Simulation summary

compound	space group	case	method	remark	result	expt.
AgSmO₂	R3̄m	-	PBEsol	-	ρ 7.043 g/cm^3; ⟨d_NN⟩ 2.093 Å; a-axis lattice constant 3.610 Å; lattice parameter c 18.19 Å; mean bond length between the Ag site and its 2 nearest neighbours 2.018 Å	-
AuCuTa₆	P4/mmm	-	r2SCAN	-	ρ 16.27 g/cm^3; ⟨d_NN⟩ 2.804 Å; a-axis lattice constant 3.339 Å; lattice parameter c 24.65 Å; mean bond length between the Cu site and its 14 nearest neighbours 2.965 Å	-
ZnWV	P3m1	-	r2SCAN	-	ρ 11.55 g/cm^3; ⟨d_NN⟩ 2.568 Å; a-axis lattice constant 4.404 Å; lattice parameter c 2.568 Å; mean bond length between the Zn site and its 14 nearest neighbours 2.829 Å	-
VTi₃CN	Amm2	-	PBEsol	-	ρ 5.125 g/cm^3; ⟨d_NN⟩ 2.026 Å; a-axis lattice constant 3.005 Å; length of lattice vector b 6.998 Å; lattice parameter c 6.796 Å; mean bond length between the V site and its 3 nearest neighbours 1.996 Å	-
stannite ZnAg₂SiSe₄	-	-	r2SCAN	-	ρ 5.375 g/cm^3; ⟨d_NN⟩ 2.407 Å; a-axis lattice constant 5.560 Å; lattice parameter c 12.49 Å; mean bond length between the Zn site and its 4 nearest neighbours 2.491 Å	-
Lu₂O₃	Cmcm	-	r2SCAN	-	ρ 10.46 g/cm^3; ⟨d_NN⟩ 2.205 Å; a-axis lattice constant 3.173 Å; length of lattice vector b 10.49 Å; lattice parameter c 7.593 Å; mean bond length between the Lu site and its 6 nearest neighbours 2.274 Å	Lu2O3 (cubic, Ia-3): density 9.41 g/cm³ (298 K)
TaWC2	Imm2	-	r2SCAN	-	ρ 14.77 g/cm^3; ⟨d_NN⟩ 2.209 Å; a-axis lattice constant 2.969 Å; length of lattice vector b 11.42 Å; lattice parameter c 5.158 Å; mean bond length between the C site and its 6 nearest neighbours 2.233 Å	-
Ga₂In₂Te₃Se₃	Cm	-	r²SCAN+D3(BJ)	-	ρ 5.698 g/cm^3; ⟨d_NN⟩ 2.573 Å; a-axis lattice constant 20.99 Å; length of lattice vector b 4.067 Å; lattice parameter c 6.791 Å; lattice angle β of the conventional cell 96.19 degrees	-
Sn₂CuLa	Cmcm	-	r2SCAN	-	ρ 7.466 g/cm^3; ⟨d_NN⟩ 2.778 Å; a-axis lattice constant 4.565 Å; length of lattice vector b 18.79 Å; lattice parameter c 4.562 Å; mean bond length between the Cu site and its 5 nearest neighbours 2.628 Å	-
AlCoSi	Pnma	-	r2SCAN	-	ρ 4.754 g/cm^3; ⟨d_NN⟩ 2.311 Å; a-axis lattice constant 7.577 Å; length of lattice vector b 3.850 Å; lattice parameter c 5.460 Å; mean bond length between the Si site and its 10 nearest neighbours 2.559 Å	-
TiY₄P₅	I4/m	-	r2SCAN	-	ρ 4.358 g/cm^3; ⟨d_NN⟩ 2.681 Å; a-axis lattice constant 8.738 Å; lattice parameter c 5.573 Å; mean bond length between the Ti site and its 6 nearest neighbours 2.671 Å	-
Sn2H2Cl4	P21/c	-	r²SCAN+rVV10	-	ρ 3.217 g/cm^3; ⟨d_NN⟩ 2.022 Å; a-axis lattice constant 7.534 Å; length of lattice vector b 6.179 Å; lattice parameter c 8.830 Å; lattice angle β of the conventional cell 106.8 degrees	-
Y₂TeS	R3̄m	-	r2SCAN	-	ρ 5.590 g/cm^3; ⟨d_NN⟩ 2.842 Å; a-axis lattice constant 4.091 Å; lattice parameter c 20.75 Å; shortest Y nearest-neighbor distance 2.745 Å	-
PdBaBN	P4/nmm	-	r2SCAN	-	ρ 6.756 g/cm^3; ⟨d_NN⟩ 1.979 Å; a-axis lattice constant 4.051 Å; lattice parameter c 8.046 Å; mean bond length between the Ba site and its 5 nearest neighbours 2.872 Å	-
Fe₂Nb	Fd3̄m	-	PBEsol	-	ρ 9.100 g/cm^3; ⟨d_NN⟩ 2.499 Å; a-axis lattice constant 6.684 Å; mean bond length between the Nb site and its 16 nearest neighbours 2.802 Å	-
inverse Heusler Mn2CoGe	F-43m	+1.2% uniaxial strain along [110]	PBEsol	doubtful	ρ 8.862 g/cm^3; ⟨d_NN⟩ 2.439 Å; shortest bond length from Mn to its first coordination sphere 2.438 Å; longest Mn bond length in the first coordination shell 2.460 Å; average lateral strain -0.366 %	-
PtCoSi₂	Pmc2₁	-	r2SCAN	-	ρ 9.769 g/cm^3; ⟨d_NN⟩ 2.286 Å; a-axis lattice constant 3.381 Å; length of lattice vector b 5.913 Å; lattice parameter c 5.275 Å; mean bond length between the Co site and its 10 nearest neighbours 2.505 Å	-
IrCoRhV	Pmmm	-	PBEsol	-	ρ 13.45 g/cm^3; ⟨d_NN⟩ 2.587 Å; a-axis lattice constant 3.600 Å; length of lattice vector b 3.718 Å; lattice parameter c 3.737 Å; mean bond length between the Ir site and its 12 nearest neighbours 2.606 Å	-
Ti2Nb2CrN5	R-3m	R-3m order with 43% unlike pairs	PBEsol	-	ρ 6.980 g/cm^3; ⟨d_NN⟩ 2.103 Å; a-axis lattice constant 3.012 Å; lattice parameter c 73.34 Å	-
Ga₃B₂SbN₃As₃	P31m	-	r2SCAN	-	ρ 5.747 g/cm^3; ⟨d_NN⟩ 1.911 Å; a-axis lattice constant 6.074 Å; lattice parameter c 5.601 Å; mean radius of the first coordination shell around the boron site 1.522 Å	-
In₅C₃N	P6₃mc	-	r2SCAN	-	ρ 6.871 g/cm^3; ⟨d_NN⟩ 2.197 Å; a-axis lattice constant 3.707 Å; lattice parameter c 25.34 Å	-
WCr₄C₄N	R3̄m	-	r2SCAN	-	ρ 8.065 g/cm^3; ⟨d_NN⟩ 2.095 Å; a-axis lattice constant 2.997 Å; lattice parameter c 36.05 Å; mean bond length between the Cr site and its 6 nearest neighbours 2.097 Å	-
CoFeO₄	Imm2	-	PBEsol	-	ρ 5.796 g/cm^3; ⟨d_NN⟩ 1.827 Å; a-axis lattice constant 6.010 Å; length of lattice vector b 6.032 Å; lattice parameter c 5.651 Å; mean bond length between the Co site and its 6 nearest neighbours 1.842 Å	-
CoMn	P4/mmm	-	PBEsol	not the ground state	ρ 9.363 g/cm^3; a-axis lattice constant 2.413 Å; shortest Co nearest-neighbor distance 2.413 Å	-